CdCl6V2 (C2/m, no. 12) was studied in HISS (remark: not the ground state), where its computed band gap equals 4.10 eV.